## monoclinic CSi3 (P21/m)
GGA-PBEsol results
mean distance from C to its 4 nearest neighbours: 1.949 Å

## CSi5 (C2/m)
DFT-LDA results
mean distance from C to its 4 nearest neighbours: 2.008 Å

## triclinic GeCSi8 (P1)
GGA-PBE results
mean distance from C to its 4 nearest neighbours: 2.009 Å

## CSi2 (Cm)
GGA-PBEsol results
mean distance from C to its 4 nearest neighbours: 1.913 Å